Calculated properties

Q: What does harmonic transition-state theory on rev-vdW-DF2 give for SiHN(C(CH3)(NCH(CH3)2))(CH(CH3)2)* → iPr-amd* + SiH* on the Co/Si-terminated CoSi2(110) surface (iPr-amd: N,N'-diisopropylacetamidinate) (remark: this method missed its lab check on barriers; the barrier may be too low, as DFT didn't follow the whole path)?
A: The log10(kf/s⁻¹) at 200 °C is 7.6, the log10(kf/s⁻¹) at 300 °C is 8.7, the log10(kf/s⁻¹) at 400 °C is 9.4 and the 300 °C reverse rate constant per site at unit coverages, log10(k/s⁻¹) is 3.0.

Task: estimate the HISS result for a Ga vacancy near the interface of pseudomorphic In0.5Ga0.5As on InP(001) (5.2 Å into the In0.5Ga0.5As from interface 1, at a site bonded to 4 As) (remark: one site in one model; a broken-symmetry spin state; the same calculation in HSE06 missed its lab check).
Answer: U_eff (q = -2) 0.24 eV

Q: What does HISS give for Fe at the Sn position in rutile tin dioxide (spin magnetic moments of 3 and 4 μB in charge states +1 and 0, respectively) (remark: a lower electronic state was found; such values missed their lab check)?
A: The emission FWHM at 0 K for electron capture in charge state +1 is 0.59 eV.

Q: What does r2SCAN+rVV10 give for the etch step *ZrF4 + HCl(g) → *ZrF4-Cl + H (on 1 O), where Cl is shared with Zr (HCl splitting its H-Cl bond) on m-ZrO2(-111) with a fluorinated surface holding 18.0 F atoms per nm² (before the step the site Zr has bonds of 1.97, 1.99 and 2.24 (to O) and 2.02, 2.07, 2.16 and 2.36 Å (to F), 1.33 nm² slab cell) (remark: the product is barely a minimum; the surface is metastable, as it has a lower form; charges from the smooth valence density)?
A: The Bader charge summed over all atoms from the incoming gas in the adsorbed-product configuration is 0.13 e.

Q: What does HSE06 on r2SCAN+rVV10 geometries give for B4 ZnO with 2.08% Se occupancy of the anion site (no applied stress, Zn48O47Se supercell, polarization reversed uniformly by way of the layered hexagonal phase) (remark: not checked against measurements)?
A: The transition-state energy for polarization switching, relative to the initial polar state is 141.4 meV per formula unit.

Task: estimate the r²SCAN result for a Zn atom (bonded to 3 O at 1.88 to 1.95 Å) in amorphous InGaZnO4 (cooled at 3 K/ps) (defect-free, quenched sample 6) (remark: such values missed their lab check; a learned potential made the glass).
Answer: C_Q (e²qQ/h) of ⁶⁷Zn 53.6 MHz and electric-field-gradient (EFG) asymmetry η 0.19

Q: What does r²SCAN give for a free-standing 1.82 nm thick (001) film of hafnium disilicide (Cmcm, orthorhombic) (10 atomic layers thick, [100] transport direction, T = 300 K) (remark: not checked against measurements)?
A: The width-normalized ballistic conductance at ΔEF = -0.2 eV is 7.70 G₀/nm, the width-normalized ballistic conductance at ΔEF = -0.1 eV is 7.47 G₀/nm, the width-normalized ballistic conductance at ΔEF = +0.1 eV is 5.10 G₀/nm and the width-normalized ballistic conductance at ΔEF = +0.2 eV is 3.76 G₀/nm.

Q: What does harmonic transition-state theory on rev-vdW-DF2 give for the elementary step HCOOH* → HCO* + OH* on Ru(0001) at an F precoverage of 11.8 nm⁻² (slab area 1.02 × 10⁻¹⁴ cm² per cell) (remark: this method missed its lab check on clean surfaces' barriers; the barrier may be too high, as the path starts above the reactants' lowest state)?
A: The log10(kf/s⁻¹) at 200 °C is -8.6, the log10(kf/s⁻¹) at 300 °C is -5.0, the log10(kf/s⁻¹) at 400 °C is -2.4, the 300 °C reverse rate constant per site at unit coverages, log10(k/s⁻¹) is 9.2 and the log₁₀ of the reaction probability per gas-surface collision at 300 °C, without blocking by the layer is -10.8.

Q: What does r2SCAN+rVV10//rev-vdW-DF2 give for the reaction Si2Cl6* → 2 SiCl3* on Si-terminated C54-TiSi2(111) precovered with 3.3 (Cp) per nm² (slab area 1.82 × 10⁻¹⁴ cm² per cell) (remark: the same calculation in rev-vdW-DF2 missed its lab check on clean surfaces' barriers; only an estimate, as no saddle converged)?
A: The activation energy (Ea) relative to the adsorbed reactant state is 2.61 eV and the transition-state level on the energy profile, with the gas-phase reactant as zero is 2.03 eV.

Task: estimate the r²SCAN result for an In atom (bonded to 5 O; to 6 O without the defect; 1.98 Å from the defect) at an O vacancy (charge 0; the missing O was bonded to 3 In and 1 Ga; nearest metals In at 1.7 Å, In at 2.0 Å, In at 2.4 Å, Ga at 2.4 Å and Ga at 3.4 Å) in amorphous In-Ga-O with In:Ga = 1:1 (remark: not checked against measurements; a learned potential made the glass; with the core hole its sign may differ).
Answer: In 1s binding energy shift in the initial-state approximation, relative to the In mean in the pristine film 0.20 eV and In 1s binding energy shift in the initial-state approximation, relative to the same atom without the defect 0.52 eV

Q: What does optB88-vdW//rev-vdW-DF2 give for the reaction CH3CH(CH3)NCCH3* → CH3C(CH3)NCCH3* + H* on Al/Cu-terminated θ-CuAl2(101) (remark: the same calculation in rev-vdW-DF2 missed its lab check)?
A: The activation energy (Ea) relative to the adsorbed reactant state is 1.43 eV.

Q: What does r2SCAN ΔSCF on r2SCAN+rVV10 geometries give for a surface Hf atom (bonded to 6 O, and to F of the adsorbate; 1.2 Å below the adsorbate-free surface's top heavy atom) beside intact adsorbed BF3 on bare m-HfO2(001) surface (surface coverage 0.95 nm⁻²) (remark: its lab check passed, but had no case like this; the surface is metastable, as it has a lower form; partly dissociated, with a bond stretched by over 18%; at best metastable, as a reacted form is lower; a bond of the surface opens; less sure for a transition metal in a compound)?
A: The EB(Hf 4f7/2) − EB(substrate Hf 4f7/2) is 0.17 eV, the Hf 4f7/2 CLS in the initial-state approximation, relative to the substrate peak is -0.04 eV and the core-hole screening contribution to the Hf 4f7/2 BE shift relative to the substrate signal is 0.21 eV.

Q: What does r2SCAN ΔSCF on r2SCAN+rVV10 geometries give for a Br atom (bonded to H, and to Ga of the surface) of intact adsorbed HBr on clean GaN(10-10) (surface coverage 1.01 nm⁻²) (remark: its lab check passed, but had no case like this; at best metastable, as a reacted form is lower)?
A: The Br 3d5/2 binding energy (referenced to the vacuum level of the adsorbate-free surface, calibrated to one measured line) is 76.61 eV.

Task: estimate the LAK on r2SCAN geometries result for an O atom (bonded to 2 Ga; 3.69 Å from the defect) at an O vacancy holding one H (charge +1; as H on metal; the missing O was bonded to 3 Ga; nearest metals Ga at 1.8 Å, Ga at 2.3 Å, Ga at 3.1 Å, Zn at 3.1 Å and Ga at 3.5 Å) in amorphous Ga-Zn-O with Ga:Zn = 5:1 (remark: such values missed their lab check; a learned potential made the glass).
Answer: ¹⁷O quadrupolar coupling constant C_Q -5.10 MHz

Task: estimate the r2SCAN+rVV10//rev-vdW-DF2 result for solid Mn(C11H25NPTe)2 (C11H25NPTe has SMILES CC(C)[N-]P(=[Te])(C(C)(C)C)C(C)(C)C) (molecular crystal, space group P21/c, 4 formula units per primitive cell) (remark: the same calculation in rev-vdW-DF2 missed its lab check on differences between like compounds; the crystal's bond lengths may be wrong, to judge by measurements).
Answer: vibrationless sublimation energy Δ_subE at 0 K 154.1 kJ mol⁻¹ and molar enthalpy of sublimation at T = 298 K, taken as the electronic sublimation energy minus 2RT 149.2 kJ mol⁻¹

Q: What does r2SCAN + T-matrix and Boltzmann transport give for C at the O position in rutile germania (defect charge -1, spin moment 1 μB, n_def = 1×10²⁰ cm⁻³, scattering by free carriers excluded, direction-averaged) (remark: this method missed its lab check on dopants that give free carriers; the defect's scattering is probably a little low; leaves out scattering by the defect's spin or reorientation)?
A: The lattice thermal conductivity κL at 300 K including only the force-constant perturbation of the defect is 48.9 W m-1 K-1.

Task: estimate the r2SCAN on r2SCAN+rVV10 geometries result for a C atom (bonded to O and 2 C) of intact adsorbed acetylacetone (enol) on bare h-La2O3(0001) (surface coverage 0.83 nm⁻²) (remark: at best metastable, as a reacted form is lower; a little less sure, as it converged slowly).
Answer: Bader charge on C in the core-hole state, including the charge of the hole -0.49 e and Bader electrons gained by the adsorbate upon core-hole creation (overestimates the charge transfer) 0.22

Task: estimate the PBE0-D3(BJ)//ωB97X-D3(BJ) result for the gas-phase reaction Ga(C2H5)I2 + HI → GaI3 + C2H6.
Answer: enthalpy change from reactants to products at 298 K -123.5 kJ mol⁻¹

Q: What does HSE give for Os on Si's site in β-Si3N4 (P63/m) (charge -1, spin 1/2, about Cs symmetry, nucleus: Si with 4 N at 1.68 to 1.76 Å, 2.97 Å from the atom with the most spin, mean of 2 alike) (remark: the isotropic part lacks core polarization)?
A: The Si-29 contact hyperfine constant is -24.0 MHz and the silicon-29 dipolar hyperfine coupling constant (A∥ − A_iso)/2 is -1.27 MHz.

Q: What does BEEF-vdW on rev-vdW-DF2 geometries give for an ordered monolayer of the amine C18H39N (R-NH2 → RNH2*, R = octadecyl) on bare Ta(110) (5.21 molecules per nm², 2 per cell) (remark: this kind of calculation missed its lab check; such changes were mostly too negative)?
A: The work-function modification Δϕ due to the coating is -3.04 eV.

Q: What does r²SCAN give for a defect pair of N at the C position and H in an interstitial position in zinc-blende silicon carbide (3C polytype, charge 0, C2v symmetry, local vibrational mode: the highest of 4)?
A: The harmonic frequency shift on replacing the defect's hydrogen with deuterium is -453.7 1/cm and the ν(H)/ν(D) (harmonic, H → D at the defect) is 1.379.

Task: estimate the r²SCAN result for interstitial H in amorphous In-Sn-Zn oxide (In:Sn:Zn = 4:1:1) (charge +1, as a hydroxyl whose O is bonded to In at 2.13 Å, In at 2.15 Å, In at 2.49 Å, with the next O 1.48 Å from H) (remark: a learned potential made the glass; this method's wavenumbers just missed their lab check).
Answer: harmonic ν(O-H) 2459 1/cm, length of the O–H bond 1.029 Å and Bader charge of the hydrogen atom 0.63 e

Q: What does r²SCAN give for a Ga atom (bonded to 4 O; 2.80 Å from the defect) at an O vacancy holding two H (charge 0; as two H on metals; the missing O was bonded to 2 Ga and 1 Zn; nearest metals Ga at 2.0 Å, Zn at 2.0 Å, Ga at 2.3 Å, Ga at 3.2 Å and Ga at 3.2 Å) in amorphous Ga-Zn-O with Ga:Zn = 2:1 (remark: not checked against measurements; a learned potential made the glass; with the core hole its sign may differ)?
A: The Ga 1s binding energy shift in the initial-state approximation, relative to the Ga mean in the pristine film is 0.03 eV and the Ga 1s binding energy shift in the initial-state approximation, relative to the same atom without the defect is 0.10 eV.

Q: What does RPBE//rev-vdW-DF2 give for the reaction CH2C* → CH2* + C* on Si/Ti-terminated Ti5Si3(0001) (remark: the program warned about an electronic state; an adsorbed atom has sunk below the surface)?
A: The activation energy (Ea) relative to the adsorbed reactant state is 0.12 eV.

Q: What does r²SCAN give for a defect pair of Ga at the Al position and Ga at the Al position in corundum (aluminum oxide) (charge 0, atom: Ga with 6 O at 1.90 to 2.05 Å, part of the defect)?
A: The QTAIM atomic charge of Ga in the ground state is 1.98 e.

Task: estimate the HSE result for Fe_In with added H near the a-HfO2/a-In2O3 interface (3.0 Å from interface 1 on the amorphous In2O3 side) (remark: one site in one model; this method missed its lab check).
Answer: isotropic 57Fe hyperfine parameter at the most spin-polarized atom in charge state +1 -20.4 MHz

Task: estimate the collision-limit rate theory on CCSD(T)//ωB97X-D3(BJ) result for the gas-phase reaction RhCl(CO)2 + PH3 → Rh(PH2)(CO)2 + HCl (remark: the same calculation in ωB97M-V missed its lab check on rates; no saddle was found, and the real rate may be far lower; the pair may be trapped as a complex).
Answer: upper-bound log₁₀[k∞(100 °C)/(cm³ molec⁻¹ s⁻¹)] -14.8, upper-bound log₁₀[k∞(200 °C)/(cm³ molec⁻¹ s⁻¹)] -13.7, upper-bound log₁₀[k∞(300 °C)/(cm³ molec⁻¹ s⁻¹)] -12.9 and upper-bound log₁₀[k∞(400 °C)/(cm³ molec⁻¹ s⁻¹)] -12.3

Q: What does harmonic transition-state theory on r2SCAN+rVV10//rev-vdW-DF2 give for the reaction Rh(hfac)(CO)2* → Rh(CO)2* + hfac* on Rh(111) precovered with 5.7 NH per nm² (1.57 nm² cell, hfac: hexafluoroacetylacetonate) (remark: the same calculation in rev-vdW-DF2 missed its lab check on clean surfaces' barriers; the barrier may be too high, as the path starts above the reactants' lowest state; the slab's lower magnetic state isn't used; may be too fast, as any rise to the separated fragments isn't counted)?
A: The log10(kf/s⁻¹) at 200 °C is -11.3, the log10(kf/s⁻¹) at 300 °C is -7.0, the log10(kf/s⁻¹) at 400 °C is -3.9 and the log₁₀ of the reaction probability per gas-surface collision at 300 °C, without blocking by the layer is 0.0.

Q: What does RPBE give for diffusion of the pair of substitutional Ge and a vacancy on Al sites along the Σ3 (112)[1-10] symmetric tilt grain boundary in L12 Al3Sc (remark: not checked against measurements)?
A: The segregation energy relative to the same defect in bulk Al3Sc (negative = favourable) is -0.69 eV.

Task: estimate the r2SCAN+rVV10 result for rutile-type TiO2 (P42/mnm film in (110) orientation, epitaxial strain η = 0%, ideal rutile axes labeled so that a ≤ b) (remark: this method missed its lab check; r2SCAN+rVV10 missed a lab check of how strain shifts anatase's soft mode; undoped rutile TiO2 comes out much too soft).
Answer: soft-mode fraction of the ionic dielectric constant along a 0.99 and proportion of the ionic dielectric response along b arising from the soft phonon 0.99

Task: estimate the HISS result for an As dangling bond (backed by two Ga and one As) with S in place of the As near the interface of Al2O3 on As-terminated GaAs(001) (1.2 Å from interface 2 on the GaAs side, bottom As-terminated GaAs(001) surface in contact with Al2O3) (remark: one site in one model; the same calculation in HSE06 missed its lab check).
Answer: ε(0/-1) − E_VBM, GaAs 1.02 eV and ε(-1/-2) − E_VBM, GaAs 1.16 eV

Q: What does HSE06 ΔSCF on r2SCAN geometries give for a metal with a share of the trapped electrons at an O vacancy holding one H (charge -1; with two electrons trapped on metals) in a-In–Ga–Zn–O with cation ratio In:Ga:Zn = 2:1:2 (remark: not checked against measurements; a learned potential made the glass; without the cell's charged background, about 0.2 eV higher per unit of positive charge; most sites may ionize in a larger cell; some sites include a lasting rearrangement of the glass; most sites are probably less stable than at charge +1)?
A: The avg. ΔBE(Zn 2p) (5 Zn sites, vs. mean Zn BE of the defect-free film) is -0.03 eV, the Zn 2p CLS (min. of 5 Zn sites, site BE minus average Zn BE in the defect-free film) is -0.48 eV and the XPS binding-energy shift of Zn 2p from the zinc average in the defect-free film (highest value among 5 sites where the probed atom is Zn) is 0.45 eV.